With DFT (LDA), we obtain for Mg$_2$Cd$_3$STe$_4$ (R3m, No. 160) (remark: doubtful: it includes the strain energy of another functional's geometry) a formation energy per atom of -0.6 eV atom⁻¹.

Calculations on titanium tantalum nickel silicide (TiTaNi$_2$Si$_4$) (Pmm2, No. 25) with optB86b-vdW yield a formation energy per atom of -0.4 eV atom⁻¹.

With DFT-HSE06, we obtain for intermetallic LaHfRh$_2$ (P4/mmm, No. 123) (remark: doubtful: it includes the strain energy of another functional's geometry) a formation energy per atom of -0.9 eV atom⁻¹.

With DFT-PBEsol, we obtain for Hf3TiZn (Cmcm) (remark: doubtful: it relaxed to a cell whose proportions differ from the given one's by over 8%) a formation energy per atom of -0.1 eV atom⁻¹.

With BEEF-vdW, we obtain for ScTi2Ga4 (I4/mmm) (remark: doubtful: it includes the strain energy of another functional's geometry) a formation energy per atom of -0.5 eV atom⁻¹.

With SevenNet-0 (machine-learned potential), we obtain for Ag5SF4 (I4/m) a formation energy per atom of -0.8 eV atom⁻¹.

Calculations on RhSeSO$_8$ (Cm, No. 8) with r2SCAN+D3(BJ) (remark: doubtful: it includes the strain energy of another functional's geometry) yield a formation energy per atom of -0.8 eV atom⁻¹.

Calculations on Mn2Se3 (R-3) with mBEEF (remark: doubtful: it includes the strain energy of another functional's geometry) yield a formation energy per atom of -0.5 eV atom⁻¹.

Calculations on intermetallic La$_3$In$_2$ (Immm, No. 71) with rMS-RPBEl (remark: doubtful: it includes the strain energy of another functional's geometry) yield a formation energy per atom of -0.5 eV atom⁻¹.

With rVV10, we obtain for a sheet of Mo2Se3Te (Pm) (1 layer) a formation energy per atom of -0.3 eV atom⁻¹.

Calculations on cesium erbium sulfide (CsErS$_2$) (R-3m, No. 166) with DFT-r2SCAN (remark: doubtful: it includes the strain energy of another functional's geometry) yield a formation energy per atom of -2.0 eV atom⁻¹.

Calculations on manganese germanide (Mn$_5$Ge) (Cmmm, No. 65) with DFT-PBEsol (remark: doubtful) yield a formation energy per atom of -0.1 eV atom⁻¹.